Calculated properties

The step along [1-11] on the (110) surface of AlRu (space group Pm3̄m, #221) (unreconstructed monolayer-high step modeled by a (5 4 1̄) vicinal slab with 10.9 Å terraces, at the Al site having 12 neighbors within a radius of 3.09 Å) was studied in DFT (PBEsol), where its outward displacement from the bulk site (normal to the vicinal surface) equals 0.03 Å and its mean change in its bond lengths from the bulk equals 0.0 %.